DFT results

| Crystal | Symmetry | Case | Method | Remark | Result |
|---|---|---|---|---|---|
| alpha-Al2O3 | R-3c | Hf on Al's site next to a vacancy of Al, charge +2, spin 2, about C1 symmetry, nucleus: O with 3 Al at 1.90 to 2.05 Å, 2.84 Å from the atom with the most spin | r2SCAN on HSE06 geometries | the ground state is unsure | ¹⁷O quadrupolar coupling constant C$_{Q}$ -11.1 MHz; atomic spin population (Voronoi partitioning) 0.725 electrons |
| monoclinic hafnium dioxide | - | In$_\text{Hf}$–Lu$_\text{Hf}$, charge -1, spin 1/2, about C1 symmetry, nucleus: O with 2 Hf at 2.01 to 2.03 Å and 1 Lu at 2.25 Å, 2.79 Å from the atom with the most spin | r2SCAN on HSE06 geometries | this charge is never the stable one | ¹⁷O quadrupolar coupling constant C$_{Q}$ 1.19 MHz; atomic spin population (Voronoi partitioning) 0.041 electrons |
| m-zirconium oxide | - | C$_\text{O}$–Ca$_\text{Zr}$, charge -1, spin 1/2, on the O site with 3 Zr at a mean 2.09 Å, about C1 symmetry, nucleus: O with 3 Zr at 2.06 to 2.10 Å, 2.77 Å from the atom with the most spin | r2SCAN on HSE06 geometries | - | ¹⁷O quadrupolar coupling constant C$_{Q}$ -0.68 MHz; atomic spin population (Voronoi partitioning) 0.030 electrons |
| rutile titania | P4$_{2}$/mnm | point defect Tc$_\text{Ti}$, charge 0, spin 3/2, about D2h symmetry, nucleus: O with 2 Ti at 1.94 to 1.96 Å and 1 Tc at 1.99 Å, 1.99 Å from the atom with the most spin, mean of 4 alike | HSE | the sign means little, as η is near 1 | ¹⁷O quadrupolar coupling constant C$_{Q}$ -2.78 MHz; asymmetry parameter of the electric-field-gradient (EFG) tensor 0.99 |
| hafnon (hafnium orthosilicate) | - | Al$_\text{Si}$–F$_\text{O}$, charge -1, spin 1/2, about Cs symmetry, nucleus: O with 1 Si at 1.63 Å and 2 Hf at 2.11 to 2.25 Å, 4.35 Å from the atom with the most spin, mean of 2 alike | DD-PBE0 on HSE06 geometries | this charge is never the stable one; the sign means little, as η is near 1 | ¹⁷O quadrupolar coupling constant C$_{Q}$ -2.83 MHz |
| quartz (silicon dioxide) | P3$_{2}$21 | Zr$_\text{Si}$–Li$_\text{i}$, charge 0, spin 1/2, about C2 symmetry, nucleus: O with 2 Si at 1.62 Å, 3.51 Å from the atom with the most spin, mean of 2 alike | r2SCAN on HSE06 geometries | - | ¹⁷O quadrupolar coupling constant C$_{Q}$ -5.22 MHz; atomic spin population (Voronoi partitioning) 0.007 electrons |
| hafnium zirconate | Pc | C$_\text{O}$–Y$_\text{Hf}$, polar orthorhombic phase, Hf and Zr in alternate (001) planes, charge 0, spin 1/2, on the O site with 2 Hf and 2 Zr at a mean 2.19 Å, about C1 symmetry, nucleus: O with 2 Zr at 1.99 to 2.15 Å and 1 Y at 2.25 Å, 2.62 Å from the atom with the most spin | DD-PBE0 on HSE06 geometries | this charge is never the stable one; the sign means little, as η is near 1 | ¹⁷O quadrupolar coupling constant C$_{Q}$ 1.07 MHz |
| cubic magnesia | Fm$\bar{3}$m | Sc$_\text{Mg}$–Va$_\text{Mg}$, charge +1, spin 1, about C2v symmetry, nucleus: O with 5 Mg at 2.12 to 2.23 Å, with the most spin, mean of 2 alike | r2SCAN on HSE06 geometries | HSE06, which gave the structure, may spread the hole too far | ¹⁷O quadrupolar coupling constant C$_{Q}$ -10.7 MHz; atomic spin population (Voronoi partitioning) 0.603 electrons |